We ran LDA on the (010) surface of W3Ge2Si4 in Fmm2 (6.9 Å film) and found that its average DOS within approximately ±0.2 eV of the Fermi level is 0.716 states/eV per atom.